Formula; Symmetry; System; Method; Remark; Result
β-Ga2O3; C2/m; Mo at the Ga position (MoGa), Ga site surrounded by 4 O atoms averaging 1.84 Å away, m_tot(q = +3) = 0 μB, m_tot(q = +2) = 1 μB, q = +2 not in its ground-state configuration; HSE06 + one-dimensional multiphonon theory; "the host also self-traps holes; the repulsion is overstated; such values missed their lab check badly, and real capture can be far faster"; "hole trapping cross-section at 300 K, direct multiphonon mechanism, trap charge +2 before capture 1.4e-24 cm²; hole trapping cross-section at 450 K, direct multiphonon mechanism, trap charge +2 before capture 3e-23 cm²; direct multiphonon rate coefficient for hole capture at T = 300 K into the defect with initial charge q = +2 8.7e-18 cm³/s"
4H-SiC; P63mc; Si-on-C antisite defect paired with a H interstitial defect (Si_C–H_i), hexagonal C site, spin moment 0 μB in charge state +1 and 1 μB in charge state 0, metastable in charge state +1; HSE06 + one-dimensional multiphonon theory; "one charge is never the lowest (negative U); one vibration describes it poorly; from an extrapolated curve; near or past the s-wave limit, so it only shows fast capture; such values missed their lab check badly, and real capture can be far faster"; "σn(T = 300 K) for direct multiphonon capture of an electron at a defect of charge +1 3.4e-13 cm²; σn(T = 150 K) for direct multiphonon capture of an electron at a defect of charge +1 6.8e-13 cm²; σn(T = 450 K) for direct multiphonon capture of an electron at a defect of charge +1 2.3e-13 cm²; direct multiphonon electron capture coefficient at 300 K for the defect in charge state +1 6.8e-06 cm³/s; Eσ for electron capture near 300 K, initial charge state q = +1 -0.02 eV"
wurtzite GaN; -; Fe at the Ga position paired with a Ga monovacancy (FeGa–VGa), overall spin moment 5 μB when the defect charge is -1, 6 μB when it is -2; HISS + one-dimensional multiphonon theory with HSE06 coupling; "may be a broken-symmetry spin state; the spin is unsure; the carrier's state changes on the way, so the curve is extrapolated; from an extrapolated curve; such values missed their lab check badly, and real capture can be far faster"; σn(T = 300 K) for direct multiphonon capture of an electron at a defect of charge -1 7e-24 cm²
beta-Si3N4; P63/m; Ti on Si's site next to a vacancy of N, on the N site with 3 Si neighbours at a mean 1.73 Å, net spin 0 μB at charge +1 and 1 μB at charge 0; r²SCAN + one-dimensional multiphonon theory with HSE06 coupling; "depends on where the coupling is taken; such values missed their lab check badly, and real capture can be far faster"; hole trapping cross-section at 300 K, direct multiphonon mechanism, trap charge 0 before capture 1.4e-16 cm²
InGaZnO4; P2/m; Li at the Zn position paired with N at the O position (LiZn–NO), cation-ordered model, O sublattice site surrounded by 2 Ga + 2 Zn at 1.99 Å on average, spin moment 1 μB at charge +3 and 2 μB at charge +2, higher-energy local minimum at charge +2; r²SCAN + one-dimensional multiphonon theory with HSE06 coupling; "one charge is never the lowest (negative U); from an extrapolated curve; near or past the s-wave limit, so it only shows fast capture; such values missed their lab check badly, and real capture can be far faster"; σn(T = 300 K) for direct multiphonon capture of an electron at a defect of charge +3 3e-13 cm²
diamond cubic Si; -; substitutional Ge dopant paired with a substitutional S dopant (GeSi–SSi), overall spin moment 0 μB when the defect charge is +2, 1 μB when it is +1; DD-r²SCAN + one-dimensional multiphonon theory with HSE06 coupling; "other routes probably dominate; such values missed their lab check badly, and real capture can be far faster"; hole trapping cross-section at 300 K, direct multiphonon mechanism, trap charge +1 before capture 4.5e-18 cm²
tetragonal SrTiO3; I4/mcm; Ru on Ti's site, net spin 3 μB at charge +1 and 2 μB at charge 0; r²SCAN + one-dimensional multiphonon theory with HSE06 coupling; "depends on the cell's size; may include a distortion of the host itself; depends on where the coupling is taken; such values missed their lab check badly, and real capture can be far faster"; hole trapping cross-section at 300 K, direct multiphonon mechanism, trap charge 0 before capture 3.8e-18 cm²
rutile SnO2; P42/mnm; Tc on Sn's site, net spin 2 μB at charge +1 and 3 μB at charge 0; HISS + one-dimensional multiphonon theory with HSE06 coupling; "from an extrapolated curve; depends on where the coupling is taken; such values missed their lab check badly, and real capture can be far faster"; hole trapping cross-section at 300 K, direct multiphonon mechanism, trap charge 0 before capture 7.1e-20 cm²
C; Fd-3m; substitutional N dopant (NC), overall spin moment 1 μB when the defect charge is 0, 0 μB when it is -1; HISS + one-dimensional multiphonon theory with HSE06 coupling; "from an extrapolated curve; such values missed their lab check badly, and real capture can be far faster"; σn(T = 300 K) for direct multiphonon capture of an electron at a defect of charge 0 1.5e-16 cm²
α-quartz SiO2; -; Mg at the Si position paired with a Li interstitial defect (Mg_Si–Li_i), overall spin moment 1 μB when the defect charge is 0, 0 μB when it is -1; HISS + one-dimensional multiphonon theory with HSE06 coupling; "the carrier changes its orbital on the way; from an extrapolated curve; other routes probably dominate; such values missed their lab check badly, and real capture can be far faster"; hole trapping cross-section at 300 K, direct multiphonon mechanism, trap charge -1 before capture 2.8e-15 cm²
monoclinic ZrO2; P21/c; C interstitial defect (C_i), μ_tot(q = +4) = 0 μB, μ_tot(q = +3) = 1 μB, q = +4 in a metastable atomic configuration; HISS + one-dimensional multiphonon theory with HSE06 coupling; "one charge is never the lowest (negative U); the host also self-traps holes; the repulsion is overstated; depends on where the coupling is taken; such values missed their lab check badly, and real capture can be far faster"; hole trapping cross-section at 300 K, direct multiphonon mechanism, trap charge +3 before capture 7.2e-22 cm²
monoclinic HfO2; -; H interstitial defect paired with an O interstitial (H_i–O_i), μ_tot(q = +1) = 0 μB, μ_tot(q = 0) = 1 μB, q = 0 in a metastable atomic configuration; r²SCAN + one-dimensional multiphonon theory with HSE06 coupling; "one charge is never the lowest (negative U); from an extrapolated curve; other routes probably dominate; such values missed their lab check badly, and real capture can be far faster"; σn(T = 300 K) for direct multiphonon capture of an electron at a defect of charge +1 2.1e-14 cm²
HfZrO4; Pc; Sb on Hf's site, net spin 1 μB at charge -2 and 0 μB at charge -3, in a metastable form at charge -3; HISS + one-dimensional multiphonon theory with HSE06 coupling; "one charge is never the lowest (negative U); the same atoms are lower as another defect; such values missed their lab check badly, and real capture can be far faster"; σn(T = 300 K) for direct multiphonon capture of an electron at a defect of charge -2 3.2e-20 cm²
θ-Al2O3; C2/m; O monovacancy (VO), O site surrounded by 3 Al atoms averaging 1.79 Å away, m_tot(q = +1) = 1 μB, m_tot(q = 0) = 0 μB, q = +1 not in its ground-state configuration; HISS + one-dimensional multiphonon theory with HSE06 coupling; "one charge is never the lowest (negative U); other routes probably dominate; such values missed their lab check badly, and real capture can be far faster"; σn(T = 300 K) for direct multiphonon capture of an electron at a defect of charge +1 5.8e-22 cm²
rutile TiO2; -; Hg at the Ti position (HgTi), overall spin moment 1 μB when the defect charge is -1, 0 μB when it is -2; DD-r²SCAN + one-dimensional multiphonon theory with HSE06 coupling; "one charge is never the lowest (negative U); depends on the cell's size; the host also self-traps holes; other routes probably dominate; such values missed their lab check badly, and real capture can be far faster"; hole trapping cross-section at 300 K, direct multiphonon mechanism, trap charge -2 before capture 1.5e-17 cm²
rutile GeO2; P42/mnm; Au on Ge's site, net spin 1 μB at charge 0 and 2 μB at charge -1; HISS + one-dimensional multiphonon theory with HSE06 coupling; "other routes probably dominate; such values missed their lab check badly, and real capture can be far faster"; σn(T = 300 K) for direct multiphonon capture of an electron at a defect of charge 0 4.3e-20 cm²
zinc blende ZnSe; F-43m; Ge at the Zn position (GeZn), overall spin moment 1 μB when the defect charge is +1, 0 μB when it is 0; DD-r²SCAN + one-dimensional multiphonon theory with HSE06 coupling; "from an extrapolated curve; other routes probably dominate; such values missed their lab check badly, and real capture can be far faster"; σn(T = 300 K) for direct multiphonon capture of an electron at a defect of charge +1 1.6e-18 cm²